Calculated properties

adsorbate-free Co (0001) facet, N atom (bonded to N and C, and to 2 Co of the surface) of intact adsorbed benzotriazole, coverage 1.19 per nm² by r²SCAN+rVV10 => bond length N-N 1.36 Å, bond length N-C 1.38 Å, shortest bond length N-Co (to the surface) 2.08 Å, longest bond length N-Co (to the surface) 2.34 Å, height above the adsorbate-free surface's top heavy atom 1.8 Å
2H-aluminium nitride, N-Si pair (N$_{\mathrm{i}}$–Si$_{\mathrm{Al}}$), charge +1, Cs symmetry by r2SCAN => bond length N-N (at the defect) 1.361 Å, mean distance from Si to 4 N neighbours (for the defect's Si) 1.738 Å, net spin moment 1 μB
wurtzite gallium mononitride, N-Mn pair (N$_{\mathrm{i}}$–Mn$_{\mathrm{Ga}}$), charge -1, Cs symmetry by RPBE at r²SCAN's lattice => bond length N-N (at the defect) 1.435 Å